low-density amorphous InGaZnO<sub>4</sub> (5.24 g/cm³), In atom (neighbours O at 2.06, 2.07, 2.16, 2.17 and 2.25 Å; nearest metal Ga at 2.91 Å; 6.5 Å from the defect) at an O vacancy (charge +1; the missing O was bonded to 2 In and 1 Ga; nearest metals In at 2.4 Å, In at 2.5 Å, Ga at 3.1 Å, Ga at 3.1 Å and In at 3.5 Å)
functional: LAK on r2SCAN geometries
remark: not checked against measurements; a learned potential made the glass; the isotropic part lacks core polarization; this form is never the stable one in HSE06
isotropic ¹¹⁵In hyperfine coupling: 93.0 MHz
principal ¹¹⁵In hyperfine value (smallest in size): 91.0 MHz
principal ¹¹⁵In hyperfine value (middle in size): 91.0 MHz
principal ¹¹⁵In hyperfine value (largest in size): 97.0 MHz

amorphous oxide with a metal composition of In:Ga:Zn = 3:2:1, In atom (neighbours O at 2.16, 2.17, 2.18, 2.20, 2.22 and 2.31 Å; nearest metal Zn at 3.20 Å; 4.37 Å from the defect) at an O vacancy (charge +1; the missing O was bonded to 2 In and 1 Ga; nearest metals In at 1.8 Å, In at 2.1 Å, Ga at 2.3 Å, In at 3.0 Å and Ga at 3.4 Å)
functional: r2SCAN
remark: not checked against measurements; a learned potential made the glass; it may ionize in a larger cell; this method's Ga and In couplings were 30 to 70% too small in two measured radicals; the isotropic part lacks core polarization; this form is never the stable one in HSE06
isotropic ¹¹⁵In hyperfine coupling: 92.7 MHz
principal ¹¹⁵In hyperfine value (smallest in size): 92.2 MHz
principal ¹¹⁵In hyperfine value (middle in size): 92.5 MHz
principal ¹¹⁵In hyperfine value (largest in size): 93.5 MHz

amorphous oxide with a metal composition of In:Ga:Zn = 10:1:1, In atom (neighbours O at 2.02, 2.06, 2.07 and 2.08 Å; nearest metal In at 3.14 Å; 3.05 Å from the defect) at an O vacancy holding one H (charge 0; as H on metal; the missing O was bonded to 3 In; nearest metals In at 2.1 Å, In at 2.1 Å, In at 3.1 Å, In at 3.7 Å and Ga at 3.7 Å)
functional: r2SCAN
remark: not checked against measurements; a learned potential made the glass; it may ionize in a larger cell; this method's Ga and In couplings were 30 to 70% too small in two measured radicals; the isotropic part lacks core polarization; this form is never the stable one in HSE06
isotropic ¹¹⁵In hyperfine coupling: 382 MHz
principal ¹¹⁵In hyperfine value (smallest in size): 375 MHz
principal ¹¹⁵In hyperfine value (middle in size): 376 MHz
principal ¹¹⁵In hyperfine value (largest in size): 396 MHz

amorphous oxide with a metal composition of In:Ga:Zn = 3:1:2, In atom (neighbours O at 2.05, 2.11, 2.18 and 2.28 Å; nearest metal Zn at 2.91 Å; 2.23 Å from the defect) at an O vacancy (charge +1; the missing O was bonded to 2 In and 1 Ga; nearest metals Ga at 1.7 Å, In at 2.2 Å, In at 2.4 Å, Ga at 3.2 Å and Zn at 3.4 Å)
functional: LAK on r2SCAN geometries
remark: not checked against measurements; a learned potential made the glass; it may ionize in a larger cell; the isotropic part lacks core polarization; this form is never the stable one in HSE06
isotropic ¹¹⁵In hyperfine coupling: 803 MHz
principal ¹¹⁵In hyperfine value (smallest in size): 751 MHz
principal ¹¹⁵In hyperfine value (middle in size): 758 MHz
principal ¹¹⁵In hyperfine value (largest in size): 901 MHz

amorphous In-Ga-Zn oxide (In:Ga:Zn = 5:1:6), In atom (neighbours O at 2.08, 2.13, 2.15, 2.15, 2.26 and 2.37 Å; nearest metal Zn at 3.03 Å; 3.13 Å from the defect) at interstitial H (charge 0; as H on metal; nearest metals Zn at 1.7 Å, In at 2.5 Å, Zn at 3.1 Å, In at 3.1 Å and In at 3.3 Å)
functional: r2SCAN
remark: a learned potential made the glass; the structure isn't a minimum in HSE06; this method's Ga and In couplings were 30 to 70% too small in two measured radicals; the isotropic part lacks core polarization; this form is never the stable one in HSE06
isotropic ¹¹⁵In hyperfine coupling: -45.2 MHz
principal ¹¹⁵In hyperfine value (smallest in size): -44.0 MHz
principal ¹¹⁵In hyperfine value (middle in size): -44.7 MHz
principal ¹¹⁵In hyperfine value (largest in size): -46.8 MHz

amorphous oxide with a metal composition of In:Ga:Zn = 1:2:1, In atom (neighbours O at 2.03, 2.13, 2.13 and 2.22 Å; nearest metal Ga at 2.93 Å; 2.25 Å from the defect) at an O vacancy (charge +1; the missing O was bonded to 2 In and 1 Ga; nearest metals Ga at 1.9 Å, In at 2.2 Å, In at 2.3 Å, Zn at 2.9 Å and In at 3.7 Å)
functional: HSE06 on r2SCAN geometries
remark: not checked against measurements; a learned potential made the glass; this method's Ga and In couplings were 30 to 70% too small in two measured radicals; the isotropic part lacks core polarization; this form is never the stable one in HSE06
isotropic ¹¹⁵In hyperfine coupling: 502 MHz
principal ¹¹⁵In hyperfine value (smallest in size): 478 MHz
principal ¹¹⁵In hyperfine value (middle in size): 479 MHz
principal ¹¹⁵In hyperfine value (largest in size): 548 MHz

amorphous In-Zn-O with In:Zn = 1:1, In atom (neighbours O at 2.08, 2.14, 2.15, 2.17 and 2.24 Å; nearest metal In at 3.16 Å; 2.18 Å from the defect) at an O vacancy (charge +1; the missing O was bonded to 4 In; nearest metals In at 1.9 Å, In at 2.2 Å, In at 2.7 Å, In at 2.7 Å and Zn at 3.1 Å)
functional: r2SCAN
remark: not checked against measurements; a learned potential made the glass; it may ionize in a larger cell; this method's Ga and In couplings were 30 to 70% too small in two measured radicals; the isotropic part lacks core polarization; this form is never the stable one in HSE06
isotropic ¹¹⁵In hyperfine coupling: 427 MHz
principal ¹¹⁵In hyperfine value (smallest in size): 412 MHz
principal ¹¹⁵In hyperfine value (middle in size): 414 MHz
principal ¹¹⁵In hyperfine value (largest in size): 456 MHz

amorphous In-Ga-Zn oxide (In:Ga:Zn = 2:3:1), In atom (neighbours O at 2.10, 2.11, 2.14, 2.16, 2.31 and 2.37 Å; nearest metal In at 2.99 Å; 4.02 Å from the defect) at an O vacancy holding one H (charge 0; as H on metal; the missing O was bonded to 2 In, 1 Ga and 1 Zn; nearest metals In at 1.9 Å, In at 2.0 Å, In at 2.6 Å, In at 2.8 Å and Ga at 3.4 Å)
functional: r2SCAN
remark: not checked against measurements; a learned potential made the glass; this method's Ga and In couplings were 30 to 70% too small in two measured radicals; the isotropic part lacks core polarization; this form is never the stable one in HSE06
isotropic ¹¹⁵In hyperfine coupling: 72.4 MHz
principal ¹¹⁵In hyperfine value (smallest in size): 71.6 MHz
principal ¹¹⁵In hyperfine value (middle in size): 72.0 MHz
principal ¹¹⁵In hyperfine value (largest in size): 73.6 MHz

amorphous In-Ga oxide (In:Ga = 1:2), metal with the most spin at an O vacancy (charge +1)
functional: r2SCAN
remark: not checked against measurements; a learned potential made the glass; this method's Ga and In couplings were 30 to 70% too small in two measured radicals; the isotropic part lacks core polarization; such forms are almost never the stable ones; some sites may ionize in a larger cell
isotropic ¹¹⁵In hyperfine coupling (mean over 6 sites where that is In): 3605 MHz
isotropic ¹¹⁵In hyperfine coupling (lowest of 6 sites where that is In): 1585 MHz
isotropic ¹¹⁵In hyperfine coupling (highest of 6 sites where that is In): 6219 MHz
scatter (1σ) of the isotropic ¹¹⁵In hyperfine coupling (over 6 sites where that is In): 1781 MHz
isotropic ⁶⁹Ga hyperfine coupling (mean over 19 sites where that is Ga): 1867 MHz
isotropic ⁶⁹Ga hyperfine coupling (lowest of 19 sites where that is Ga): 955 MHz

amorphous oxide with a metal composition of In:Ga:Zn = 1:4:1, In atom (neighbours O at 2.04, 2.08, 2.09, 2.13 and 2.16 Å; nearest metal Ga at 2.89 Å; 4.88 Å from the defect) at an O vacancy (charge +1; the missing O was bonded to 1 In, 1 Ga and 1 Zn; nearest metals Ga at 1.7 Å, In at 2.0 Å, Zn at 2.5 Å, Ga at 3.2 Å and Ga at 3.5 Å)
functional: LAK on r2SCAN geometries
remark: not checked against measurements; a learned potential made the glass; the isotropic part lacks core polarization; this form is never the stable one in HSE06
isotropic ¹¹⁵In hyperfine coupling: 44.8 MHz
principal ¹¹⁵In hyperfine value (smallest in size): 42.5 MHz
principal ¹¹⁵In hyperfine value (middle in size): 43.1 MHz
principal ¹¹⁵In hyperfine value (largest in size): 48.7 MHz

amorphous In-Ga-O with In:Ga = 2:1, In atom (neighbours O at 2.03, 2.11, 2.11, 2.21 and 2.23 Å; nearest metal Ga at 2.97 Å; 4.57 Å from the defect) at an O vacancy (charge +1; the missing O was bonded to 2 In and 2 Ga; nearest metals In at 1.8 Å, Ga at 2.0 Å, In at 2.3 Å, Ga at 2.8 Å and Ga at 3.4 Å)
functional: r2SCAN
remark: not checked against measurements; a learned potential made the glass; it may ionize in a larger cell; this method's Ga and In couplings were 30 to 70% too small in two measured radicals; the isotropic part lacks core polarization; this form is never the stable one in HSE06
isotropic ¹¹⁵In hyperfine coupling: 135 MHz
principal ¹¹⁵In hyperfine value (smallest in size): 132 MHz
principal ¹¹⁵In hyperfine value (middle in size): 133 MHz
principal ¹¹⁵In hyperfine value (largest in size): 140 MHz

amorphous In-Ga-Zn oxide (In:Ga:Zn = 4:1:1), In atom (neighbours O at 2.07, 2.12, 2.21, 2.21, 2.25 and 2.37 Å; nearest metal Ga at 3.08 Å; 3.73 Å from the defect) at an O vacancy holding one H (charge 0; as H on metal; the missing O was bonded to 2 In, 1 Ga and 1 Zn; nearest metals Zn at 2.0 Å, In at 2.3 Å, In at 2.3 Å, Ga at 2.3 Å and Ga at 3.3 Å)
functional: HSE06 on r2SCAN geometries
remark: not checked against measurements; a learned potential made the glass; it may ionize in a larger cell; this method's Ga and In couplings were 30 to 70% too small in two measured radicals; the isotropic part lacks core polarization; this form is never the stable one in HSE06
isotropic ¹¹⁵In hyperfine coupling: 77.7 MHz
principal ¹¹⁵In hyperfine value (smallest in size): 77.0 MHz
principal ¹¹⁵In hyperfine value (middle in size): 77.6 MHz
principal ¹¹⁵In hyperfine value (largest in size): 78.6 MHz

amorphous In-Zn oxide (In:Zn = 1:3), In atom (neighbours O at 2.04, 2.07, 2.08 and 2.10 Å; nearest metal Zn at 3.10 Å; 2.45 Å from the defect) at an O vacancy (charge +1; the missing O was bonded to 2 In and 2 Zn; nearest metals Zn at 1.8 Å, Zn at 2.3 Å, In at 2.4 Å, In at 2.6 Å and Zn at 2.8 Å)
functional: LAK on r2SCAN geometries
remark: not checked against measurements; a learned potential made the glass; it may ionize in a larger cell; the isotropic part lacks core polarization; this form is never the stable one in HSE06
isotropic ¹¹⁵In hyperfine coupling: 114 MHz
principal ¹¹⁵In hyperfine value (smallest in size): 110 MHz
principal ¹¹⁵In hyperfine value (middle in size): 111 MHz
principal ¹¹⁵In hyperfine value (largest in size): 122 MHz

amorphous In-Zn-O with In:Zn = 2:1, In atom (neighbours O at 2.09, 2.11, 2.16, 2.20 and 2.25 Å; nearest metal In at 3.20 Å; 3.62 Å from the defect) at an O vacancy holding one H (charge 0; as H on metal; the missing O was bonded to 3 In; nearest metals In at 2.0 Å, In at 2.0 Å, In at 2.7 Å, In at 3.4 Å and In at 3.5 Å)
functional: HSE06 on r2SCAN geometries
remark: not checked against measurements; a learned potential made the glass; it may ionize in a larger cell; this method's Ga and In couplings were 30 to 70% too small in two measured radicals; the isotropic part lacks core polarization; this form is never the stable one in HSE06
isotropic ¹¹⁵In hyperfine coupling: 52.3 MHz
principal ¹¹⁵In hyperfine value (smallest in size): 50.5 MHz
principal ¹¹⁵In hyperfine value (middle in size): 50.8 MHz
principal ¹¹⁵In hyperfine value (largest in size): 55.7 MHz

amorphous In-Ga-O with In:Ga = 1:1, In atom (neighbours O at 2.05, 2.06 and 2.08 Å; nearest metal In at 3.19 Å; 1.56 Å from the defect) with the most spin in its sphere at an O vacancy holding one H (charge 0; as H on metal; the missing O was bonded to 3 In and 1 Ga; nearest metals In at 1.6 Å, Ga at 2.2 Å, In at 2.3 Å, In at 3.3 Å and Ga at 3.6 Å)
functional: LAK on r2SCAN geometries
remark: not checked against measurements; a learned potential made the glass; the isotropic part lacks core polarization; this form is never the stable one in HSE06
isotropic ¹¹⁵In hyperfine coupling: 3383 MHz
principal ¹¹⁵In hyperfine value (smallest in size): 3277 MHz
principal ¹¹⁵In hyperfine value (middle in size): 3278 MHz
principal ¹¹⁵In hyperfine value (largest in size): 3593 MHz

amorphous In-Ga-Zn oxide (In:Ga:Zn = 1:3:2), In atom (neighbours O at 2.10, 2.14, 2.15, 2.18 and 2.19 Å; nearest metal Ga at 3.01 Å; 2.41 Å from the defect) at an O vacancy (charge +1; the missing O was bonded to 3 In and 1 Ga; nearest metals Ga at 1.8 Å, In at 2.4 Å, In at 2.5 Å, In at 2.6 Å and Zn at 3.0 Å)
functional: HSE06 on r2SCAN geometries
remark: not checked against measurements; a learned potential made the glass; this method's Ga and In couplings were 30 to 70% too small in two measured radicals; the isotropic part lacks core polarization; this form is never the stable one in HSE06
isotropic ¹¹⁵In hyperfine coupling: 266 MHz
principal ¹¹⁵In hyperfine value (smallest in size): 256 MHz
principal ¹¹⁵In hyperfine value (middle in size): 256 MHz
principal ¹¹⁵In hyperfine value (largest in size): 286 MHz